When Sr2AgO4 (I4/mmm) is calculated with r2SCAN+rVV10, the calculated energy band gap is 0.0 eV.